Computed values

With GGA-PBEsol, we obtain for orthorhombic ZnSiN2 [Pna21] (+1.5% uniaxial strain along [100], other dimensions held) an average distance from each atom to its closest neighbor of 1.822 Å, a minimum distance from Zn to its nearest neighbors of 2.030 Å and a distance from zinc to the furthest atom in its first coordination sphere of 2.061 Å.

Calculations on monoclinic platinum nickel germanide (PtNi$_{3}$Ge$_{4}$) [Pm] ((001) biaxial strain, ε$_{∥}$ = +4.5%, ε$_{⊥}$ = 0) with GGA-PBE yield an average distance from each atom to its closest neighbor of 2.439 Å, a minimum distance from Ge to its nearest neighbors of 2.389 Å and a distance from germanium to the furthest atom in its first coordination sphere of 3.042 Å.

Calculations on trigonal Bi2 Ge1 Sb2 Te7 [P3m1] (sheared by +2.25% between the [1$\bar{1}$00] and [0001] axes) with rev-vdW-DF2 yield an average distance from each atom to its closest neighbor of 3.040 Å, a minimum distance from Ge to its nearest neighbors of 2.981 Å and a distance from germanium to the furthest atom in its first coordination sphere of 3.020 Å.

Calculations on In5AlP6 [Pm] (+1% biaxial strain in the (001) plane, other dimensions held) with GGA-PBE yield an average distance from each atom to its closest neighbor of 2.525 Å, a minimum distance from In to its nearest neighbors of 2.568 Å and a distance from indium to the furthest atom in its first coordination sphere of 2.641 Å.

Calculations on rhombohedral C7 Ge1 Si6 [R3m] (in the SnSi$_{6}$C$_{7}$ lattice) with GGA-PBE yield an average distance from each atom to its closest neighbor of 1.934 Å and an average nearest-neighbor distance at the 4-coordinate Ge site of 1.987 Å.

With GGA-PBEsol, we obtain for cubic cesium tungsten nitride (CsW$_{2}$N$_{6}$) [Fd$\bar{3}$m] (in the CsW$_{2}$O$_{6}$ lattice) an average distance from each atom to its closest neighbor of 2.085 Å and an average nearest-neighbor distance at the 2-coordinate N site of 1.943 Å.

Calculations on tetragonal Ge3 Si2 Sn1 [I$\bar{4}$m2] (sheared by +3.6% between the [100] and [001] axes) with GGA-PBE yield an average distance from each atom to its closest neighbor of 2.471 Å, a minimum distance from Ge to its nearest neighbors of 2.437 Å and a distance from germanium to the furthest atom in its first coordination sphere of 2.646 Å.

Calculations on a sheet of PtSn2S6 with GGA-PBE yield an average distance from each atom to its closest neighbor of 2.481 Å, a geometric thickness (center to center of the outermost atoms) of 3.005 Å, a unit cell dimension a of 3.659 Å, a lattice constant b of 18.91 Å and an average nearest-neighbor distance at the 6-coordinate Pt site of 2.412 Å.

With r2SCAN meta-GGA, we obtain for Ta3NbN4 [C2] (+1.12% shear strain between [010] and [100]) an average distance from each atom to its closest neighbor of 2.211 Å, a minimum distance from Nb to its nearest neighbors of 2.215 Å and a distance from niobium to the furthest atom in its first coordination sphere of 2.281 Å.

With GGA-PBE, we obtain for an atomically thin sheet of niobium selenide (NbSe$_{2}$) (uniaxial strain ε$_{xx}$ = +1%, x ∥ shortest lattice vector) an average distance from each atom to its closest neighbor of 2.614 Å, a geometric thickness (center to center of the outermost atoms) of 3.332 Å, a minimum distance from Se to its nearest neighbors of 2.614 Å, a distance from selenium to the furthest atom in its first coordination sphere of 2.618 Å and a resulting in-plane strain in the transverse direction of -0.182 %.

Calculations on orthorhombic intermetallic Ag$_{3}$Cu$_{2}$NiSn$_{2}$ [Pmm2] ((001) biaxial strain, ε$_{∥}$ = -2.25%, ε$_{⊥}$ = 0) with r2SCAN meta-GGA yield an average distance from each atom to its closest neighbor of 2.677 Å and a minimum distance from Cu to its nearest neighbors of 2.630 Å.

With GGA-PBEsol, we obtain for tetragonal intermetallic LaMnZn$_{2}$ [P4/mmm] (in the LaMnAu$_{2}$ lattice) an average distance from each atom to its closest neighbor of 2.813 Å and an average nearest-neighbor distance at the 13-coordinate Zn site of 3.069 Å.

With GGA-PBEsol, we obtain for full-Heusler CrCo$_{2}$Al ((001) biaxial strain, ε$_{∥}$ = +2.4%, ε$_{⊥}$ = 0) an average distance from each atom to its closest neighbor of 2.480 Å, a minimum distance from Co to its nearest neighbors of 2.480 Å and a distance from cobalt to the furthest atom in its first coordination sphere of 2.480 Å.

With rev-vdW-DF2, we obtain for BiCrS2Br2 [Pmm2] (+3.6% uniaxial strain along [010], other dimensions held) an average distance from each atom to its closest neighbor of 2.620 Å, a minimum distance from Br to its nearest neighbors of 2.540 Å and a distance from bromine to the furthest atom in its first coordination sphere of 2.920 Å.

With PBE+D3(BJ), we obtain for monoclinic H4 Mg1 O4 Zn1 [C2/m] (+1.5% strain along the [010] axis, no transverse cell relaxation) an average distance from each atom to its closest neighbor of 1.199 Å, a minimum distance from Zn to its nearest neighbors of 2.135 Å and a distance from zinc to the furthest atom in its first coordination sphere of 2.150 Å.

With GGA-PBEsol, we obtain for an atomically thin sheet of As2 Br2 Ta1 V1 (under an in-plane biaxial strain of -1%) an average distance from each atom to its closest neighbor of 2.517 Å, a geometric thickness (center to center of the outermost atoms) of 3.409 Å, a minimum distance from V to its nearest neighbors of 2.482 Å and a distance from vanadium to the furthest atom in its first coordination sphere of 2.567 Å.

Calculations on orthorhombic indium aluminum phosphide (InAl$_{2}$P$_{3}$) [Imm2] (in the InGa$_{2}$P$_{3}$ lattice) with GGA-PBEsol yield an average distance from each atom to its closest neighbor of 2.383 Å and an average nearest-neighbor distance at the 4-coordinate Al site of 2.366 Å.

With GGA-PBE, we obtain for an atomically thin sheet of Nb1 Se2 Sn1 Te2 an average distance from each atom to its closest neighbor of 2.698 Å, a geometric thickness (center to center of the outermost atoms) of 3.286 Å, a unit cell dimension a of 3.752 Å, a lattice constant b of 7.240 Å and an average nearest-neighbor distance at the 6-coordinate Nb site of 2.722 Å.

Calculations on c-ZrO$_{2}$ with r2SCAN meta-GGA (remark: doubtful) yield an average distance from each atom to its closest neighbor of 2.204 Å.

With GGA-PBEsol, we obtain for Sr2TiSnO6 [Pmm2] (on the lattice of Ba2TiSnO6) an average distance from each atom to its closest neighbor of 2.097 Å and an average nearest-neighbor distance at the 12-coordinate Sr site of 2.882 Å.

Calculations on trigonal gallium aluminum arsenide (Ga$_{5}$AlAs$_{6}$) [P3m1] ((0001) biaxial strain, ε$_{∥}$ = +2.4%, ε$_{⊥}$ = 0) with GGA-PBEsol yield an average distance from each atom to its closest neighbor of 2.472 Å, a minimum distance from As to its nearest neighbors of 2.468 Å and a distance from arsenic to the furthest atom in its first coordination sphere of 2.501 Å.

Calculations on trigonal Ca1 Ga1 Ge1 H1 [P3m1] ((0001) plane strained biaxially by +1%) with GGA-PBE (remark: doubtful) yield an average distance from each atom to its closest neighbor of 2.113 Å.

Calculations on ReMo$_3$S$_8$ [Pmm2] (-3% biaxial strain in the (010) plane, other dimensions held) with PBE+D3(BJ) yield an average distance from each atom to its closest neighbor of 2.379 Å, a minimum distance from S to its nearest neighbors of 2.367 Å and a distance from sulfur to the furthest atom in its first coordination sphere of 2.415 Å.

With GGA-PBE, we obtain for cubic lead titanium tin oxide (Pb$_{2}$TiSnO$_{6}$) [Fm$\bar{3}$m] (+3% strain along the [001] axis, no transverse cell relaxation) an average distance from each atom to its closest neighbor of 2.172 Å, a minimum distance from Sn to its nearest neighbors of 2.076 Å and a distance from tin to the furthest atom in its first coordination sphere of 2.126 Å.